amorphous In-Ga-Zn-O (In:Ga:Zn = 3:1:2), O atom (bonded to 2 In and 1 Ga; 2.78 Å from the defect) at an O vacancy (charge +2; the missing O was bonded to 4 In; nearest metals In at 2.0 Å, In at 2.3 Å, In at 2.4 Å, In at 2.4 Å and Ga at 3.3 Å)
functional: r²SCAN
remark: not checked against measurements; a learned potential made the glass; includes a lasting rearrangement of the glass; without the cell's charged background, about 0.2 eV higher per unit of positive charge; with the core hole its sign may differ
ΔE$_B$(O 1s, initial state) with respect to the pristine-film O average: 0.51 eV
initial-state ΔBE(O 1s) vs. the same atom without the defect: 0.05 eV

amorphous In-Ga-Zn oxide (In:Ga:Zn = 10:1:1), O atom (bonded to 3 In; 2.90 Å from the defect) at an O vacancy (charge +2; the missing O was bonded to 3 In; nearest metals In at 2.3 Å, In at 2.5 Å, In at 3.0 Å, In at 3.2 Å and In at 3.5 Å)
functional: r²SCAN
remark: not checked against measurements; a learned potential made the glass; without the cell's charged background, about 0.2 eV higher per unit of positive charge; with the core hole its sign may differ
ΔE$_B$(O 1s, initial state) with respect to the pristine-film O average: 0.29 eV
initial-state ΔBE(O 1s) vs. the same atom without the defect: 0.04 eV

amorphous In-Ga-Zn-O (In:Ga:Zn = 3:1:1), O atom (bonded to 4 In; 2.84 Å from the defect) at interstitial H (charge -1; as H on metal; nearest metals Ga at 1.7 Å, In at 1.8 Å, Zn at 2.7 Å, In at 3.2 Å and In at 3.3 Å)
functional: r²SCAN
remark: not checked against measurements; a learned potential made the glass; usually not the lowest form at this charge; without the cell's charged background, about 0.2 eV higher per unit of positive charge; with the core hole its sign may differ
ΔE$_B$(O 1s, initial state) with respect to the pristine-film O average: -0.01 eV
initial-state ΔBE(O 1s) vs. the same atom without the defect: -0.17 eV

amorphous phase of InGaZnO$_4$ (3 K/ps quench), O atom (bonded to 1 Ga and 3 Zn; 3.77 Å from the defect) at interstitial H (charge -1; as a hydroxyl; nearest metals Zn at 2.3 Å, Zn at 2.5 Å, In at 2.6 Å, In at 2.6 Å and Ga at 3.0 Å)
functional: r²SCAN
remark: not checked against measurements; a learned potential made the glass; it may ionize in a larger cell; metals trap two of the electrons, and in HSE06 such forms are almost never as stable as charge +1; without the cell's charged background, about 0.2 eV higher per unit of positive charge; with the core hole its sign may differ
ΔE$_B$(O 1s, initial state) with respect to the pristine-film O average: -0.04 eV
initial-state ΔBE(O 1s) vs. the same atom without the defect: -0.22 eV

gallium zinc oxide (amorphous, 1 Ga per 5 Zn), O atom (bonded to 1 Ga and 3 Zn; 3.18 Å from the defect) at an O vacancy holding one H (charge -1; as H on metal; the missing O was bonded to 4 Zn; nearest metals Zn at 1.8 Å, Zn at 1.8 Å, Zn at 2.2 Å, Zn at 2.7 Å and Zn at 3.3 Å)
functional: r²SCAN
remark: not checked against measurements; a learned potential made the glass; metals trap two of the electrons, and in HSE06 such forms are almost never as stable as charge +1; without the cell's charged background, about 0.2 eV higher per unit of positive charge; with the core hole its sign may differ
ΔE$_B$(O 1s, initial state) with respect to the pristine-film O average: 0.44 eV
initial-state ΔBE(O 1s) vs. the same atom without the defect: 0.26 eV

amorphous In-Ga-Zn-O (In:Ga:Zn = 4:1:1), O atom (bonded to 2 In, 1 Ga and 1 Zn; to 2 In and 1 Ga without the defect; 3.44 Å from the defect) at an O vacancy holding two H (charge +2; as one H on metal and a hydroxyl; the missing O was bonded to 2 In, 1 Ga and 1 Zn; nearest metals In at 1.6 Å, Ga at 2.4 Å, In at 2.5 Å, Zn at 2.8 Å and In at 3.7 Å)
functional: r²SCAN
remark: not checked against measurements; a learned potential made the glass; without the cell's charged background, about 0.2 eV higher per unit of positive charge; with the core hole its sign may differ
ΔE$_B$(O 1s, initial state) with respect to the pristine-film O average: 0.99 eV
initial-state ΔBE(O 1s) vs. the same atom without the defect: 0.97 eV

amorphous In-Ga-Zn-O (In:Ga:Zn = 1:3:6), O atom (bonded to 1 In, 1 Ga and 2 Zn; 2.85 Å from the defect) at an O vacancy holding one H (charge -1; as H on metal; the missing O was bonded to 1 In, 2 Ga and 1 Zn; nearest metals Ga at 1.7 Å, Ga at 1.7 Å, Zn at 1.9 Å, In at 2.6 Å and Ga at 3.2 Å)
functional: r²SCAN
remark: not checked against measurements; a learned potential made the glass; metals trap two of the electrons, and in HSE06 such forms are almost never as stable as charge +1; without the cell's charged background, about 0.2 eV higher per unit of positive charge; with the core hole its sign may differ
ΔE$_B$(O 1s, initial state) with respect to the pristine-film O average: 0.38 eV
initial-state ΔBE(O 1s) vs. the same atom without the defect: -0.08 eV

amorphous In-Ga oxide (In:Ga = 1:2), O atom (bonded to 2 In and 2 Ga; 2.55 Å from the defect) at an O vacancy holding one H (charge -1; as H on metal; the missing O was bonded to 2 In and 1 Ga; nearest metals Ga at 1.5 Å, In at 2.0 Å, In at 2.4 Å, Ga at 3.0 Å and Ga at 3.4 Å)
functional: r²SCAN
remark: not checked against measurements; a learned potential made the glass; metals trap two of the electrons, and in HSE06 such forms are almost never as stable as charge +1; without the cell's charged background, about 0.2 eV higher per unit of positive charge; with the core hole its sign may differ
ΔE$_B$(O 1s, initial state) with respect to the pristine-film O average: 0.01 eV
initial-state ΔBE(O 1s) vs. the same atom without the defect: -0.24 eV